First-principles data

compound  space group  system  theory  remark  result  experiment
CuBC4N4  P-43m  -  r2SCAN  -  E_onset (α = 10 μm⁻¹) 3.509 eV; reflectance R at λ = 589 nm 10.53 %; index of refraction n for 589 nm light 1.961; extinction coefficient at 589 nm 0.000; index of refraction n for 193 nm light 1.747; extinction coefficient at 193 nm 0.201  -
yttrium aluminum silicide YAlSi  -  (110) thin film, thickness: approx. 7 Å, indexing: ordered cell, substitution: Ga for outermost Al  PBEsol  -  work function 3.96 eV  -
ordered Hf1.5Ti0.5BiP  P3m1  (11-20) slab, 9.4 Å slab  r2SCAN+SOC  -  work function 4.13 eV  -
CaF2-type CoSi2  -  cobalt-site indium (InCo), site fraction 1/16  r2SCAN+rVV10  -  substitution energy E_sub 3.83 eV  -
Na2MnBr2Cl2  Pmm2  -  MACE-MPA-0 (machine-learned potential)  -  incompressibility 18 GPa  -
CoCu2Al  C2/m  (010) surface, 6.7 Å film  PET-OMat-S (machine-learned potential)  -  surface formation energy 1.92 J m⁻²  -
Mg4NbSbAs6  Cm  -  HSE06  -  E_onset (α = 10 μm⁻¹) 1.874 eV; reflectance R at λ = 589 nm 37.24 %; index of refraction n for 589 nm light 3.916; extinction coefficient at 589 nm 0.890; index of refraction n for 193 nm light 1.789; extinction coefficient at 193 nm 2.025  -
hafnium titanium ruthenium oxide HfTi2RuO8  Pmmm  titanium-site vanadium (site 2 of 2), site fraction 1/6  PBEsol  not the ground state  DOS near E_F (about ±0.4 eV) 0.377 states/eV per atom; spin polarization near E_F -21.61 %; net spin magnetic moment per cell 5.918 μ_B; maximum local spin moment 1.083 μ_B  -
Hf3Ru2Ga intermetallic  P4/mmm  -  PBEsol+DMFT  -  largest lasting magnetic moment of any d shell in the paramagnetic regime 0.115 μ_B; largest instantaneous d-shell magnetic moment 1.484 μ_B; mass enhancement m*/m 1.098  -
rhodium germanide Rh5Ge3  -  (100) thin film, thickness ≈ 14 Å, Au substituted for the outermost Rh  PBEsol  -  average nearest-neighbour interatomic distance 2.452 angstrom; thickness between the outermost atoms 12.54 angstrom; distance from a substituted site to the nearest host atom in the film 2.519 angstrom  -
barium palladium nitride Ba6PdN  C2/m  palladium-site lead (PbPd), 16.7% Pb doping  BEEF-vdW  -  DOS near E_F (about ±0.4 eV) 1.071 states/eV per atom  -
titanium tungsten molybdenum boride Ti3WMo2B4  Amm2  neutral hydrogen interstitial defect (H_i), 30-atom simulation cell  r2SCAN  -  maximum host-atom displacement 0.066 angstrom  -
Ti3ZnCN  P-3m1  neutral zinc antisite on the titanium site (ZnTi) (next to 3 N), 48 atoms per supercell, pure elements as reference  r2SCAN  -  formation energy 2.28 eV  -
BaIrIn2 intermetallic  R3m  (11-20) slab, 4.7 Å slab  HSE06  -  work function 2.77 eV  -
Zr4Co intermetallic  Ibam  -  EAM (force field)  -  lowest zone-centre optic mode frequency (negative when imaginary) 42.57 cm⁻¹  -
ordered PbS0.5Se0.375Te0.125  P-1  neutral tellurium antisite on the lead site (TePb) (site 1 of 4), 32 atoms per supercell, pure elements as reference  r2SCAN  -  formation energy 2.24 eV  -
H2MnP2O7  C2/c  Ge substituting for P, 1 in 8  DD-r2SCANH  doubtful  calculated largest gap near E_F 3.632 eV  -
La2CoAlO6  R-3  (11-20) surface, 8.0 Å film  HSE06  -  electron affinity 3.77 eV  -
monoclinic ScOF  P21/c  (010) surface, 5.1 Å film  PET-OMAD-S (machine-learned potential)  -  surface formation energy 1.98 J m⁻²  -
TaW4Ir5  P4/mmm  -  r2SCAN  -  volume 15.1 Å3/atom  -
Zr3O2  R-3c  (10-11) surface, 11.5 Å film  r2SCAN  -  DOS near E_F (about ±0.2 eV) 0.485 states/eV per atom  -
matlockite-type CaHCl  -  chlorine-site selenium (SeCl), site fraction 1/16  optPBE-vdW  doubtful: it includes the strain energy of another functional's geometry  substitution energy E_sub 3.17 eV  -
Ba6PN2  C2/m  -  PBEsol  doubtful: it relaxed to a cell whose proportions differ from the given one's by over 8%  formation energy -0.60 eV/atom  -
nickel tantalum oxide NiTaO4  I4_1md  (110) slab, 4.6 Å slab  r2SCAN+rVV10  -  maximum local spin moment 0.918 μ_B  -
CaZnSO  Pmm2  -  PBEsol  -  density 3.793 g/cm³; average nearest-neighbour interatomic distance 2.254 angstrom; a-axis lattice constant 3.617 angstrom; lattice parameter b 4.792 angstrom; c-axis length 7.755 angstrom; mean O–neighbor distance (6 nearest neighbors) 2.617 angstrom  CaZnSO (hexagonal, P63mc): density = 3.66 g/cm³ (calculated from lattice parameters)
BaMg2PtAu intermetallic  I4mm  (100) slab, 8.7 Å slab  r2SCAN+D3(BJ)  -  surface formation energy 1.05 J m⁻²  -
sodium magnesium aluminum sulfide NaMg2AlS4  I-42m  (100) slab, 6.0 Å slab  HSE06  -  electron affinity 3.44 eV  -
Sc3Ir6Al2Ga19  P1  middle pair  PET-OMAD-S (machine-learned potential)  doubtful: the cells may differ in a second way, such as a distortion that only some of them made, so their differences needn't come from the stated change  E_int of the pair (< 0 for attraction) -0.293 eV  -
Ru2Ni3PtAl6 intermetallic  P4/mmm  -  PBEsol  -  DOS near E_F (about ±0.4 eV) 0.390 states/eV per atom  -
21R-SiC  R3m  Cd substituting for Si (site 3 of 7), 4.76% Cd  r2SCAN+rVV10  doubtful: the cell isn't fully relaxed  net spin magnetic moment per cell 1.988 μ_B; maximum local spin moment 0.308 μ_B  -
In3BN4  P-43m  neutral hydrogen interstitial defect (H_i), 64 atoms per supercell, pure elements as reference  HSE06  doubtful: it includes the strain energy of another functional's geometry  formation energy -0.52 eV  -
ordered In0.75Ga0.25Te  Cmmm  neutral tellurium antisite on the gallium site (TeGa), 32-atom simulation cell  HSE06  -  DOS near E_F (about ±0.4 eV) 0.366 states/eV per atom  -